Simulation summary

## I4/mmm Sr4P2O(101) on C2/c Nb2O5(100)
r²SCAN+rVV10 results
ideal work of separation: 1.54 J m-2
shortest interatomic distance across the interface: 1.93 Å
potential step due to the interface dipole: -2.32 eV

## cubic LuS (100) on cubic NaCl (100), lattice match 2
r²SCAN+rVV10 results
remark: this method failed a lab check: work of separation
ideal work of separation: 0.310 J m-2

## Pna21 ZnGeN2(010) on P31c Si3N4(10-10)
r²SCAN+rVV10 results
ideal work of separation: 2.63 J m-2
shortest interatomic distance across the interface: 1.78 Å
potential step due to the interface dipole: -1.82 eV

## cubic Pt (111) on orthorhombic AlInN₂ (010) [wurtzite (10-10)]
r²SCAN+rVV10 results
remark: this method failed a lab check: work of separation
ideal work of separation: 2.77 J m-2

## hexagonal BN (0001) on tetragonal Ba₂ZrO₄ (001)
r²SCAN+rVV10 results
ideal work of separation: 0.401 J m-2
shortest interatomic distance across the interface: 3.02 Å
potential step due to the interface dipole: -0.103 eV

## Pnma Nb2C(100) on P-31m Li2ZrF6(10-10)
r²SCAN+rVV10 results
remark: this method failed a lab check: work of separation
ideal work of separation: 1.11 J m-2

## Fm-3m NaBr(110) on R-3m Sr2NI(10-14), fit 2
r²SCAN+rVV10 results
ideal work of separation: 0.474 J m-2
shortest interatomic distance across the interface: 2.66 Å
potential step due to the interface dipole: 0.188 eV

## cubic Li₂O (111) on trigonal Si₃N₄ (10-10)
r²SCAN+rVV10 results
ideal work of separation: 2.08 J m-2
shortest interatomic distance across the interface: 1.61 Å
potential step due to the interface dipole: -1.70 eV

## V (110)/Mg₂SiO₄ (100) (olivine type) interface
r²SCAN+rVV10 results
remark: this method failed a lab check: a work of adhesion's change between two substrates
ideal work of separation: 1.36 J m-2
Wad (capped at 2γ_metal): 1.36 J m-2
contact angle: 122 degrees

## Fm-3m PbTe(100) on I4/mmm Rb2CaH4(001)
r²SCAN+rVV10 results
ideal work of separation: 0.392 J m-2
shortest interatomic distance across the interface: 2.96 Å
potential step due to the interface dipole: 1.88 eV

## orthorhombic Cu₃Sn (100) on orthorhombic BaPd (010)
r²SCAN+rVV10 results
ideal work of separation: 1.30 J m-2
shortest interatomic distance across the interface: 2.77 Å
contact potential: 2.58 eV

## Ni (111)/N-terminated TaN (10−12) (tungsten carbide structure) interface
r²SCAN+rVV10 results
ideal work of separation: 2.75 J m-2
Wad (capped at 2γ_metal): 2.75 J m-2
contact angle: 83.6 degrees
interfacial distance: 1.53 Å

## cubic LiI (100) on cubic Li₂Se (111), lattice match 4
r²SCAN+rVV10 results
ideal work of separation: 0.239 J m-2
shortest interatomic distance across the interface: 2.62 Å
potential step due to the interface dipole: 0.0978 eV

## Nb (110)/Sc₂O₃ (110) (bixbyite type) interface
r²SCAN+rVV10 results
remark: this method failed a lab check: a work of adhesion's change between two substrates
ideal work of separation: 1.71 J m-2
Wad (capped at 2γ_metal): 1.71 J m-2
contact angle: 108 degrees

## tetragonal SnO₂ (100) on orthorhombic Zr₃N₄ (101)
r²SCAN+rVV10 results
ideal work of separation: 2.07 J m-2
shortest interatomic distance across the interface: 1.98 Å
potential step due to the interface dipole: 1.83 eV

## cubic HfN (100) on tetragonal AlInP₂ (112) [zincblende (110)]
r²SCAN+rVV10 results
remark: this method failed a lab check: work of separation
ideal work of separation: 1.65 J m-2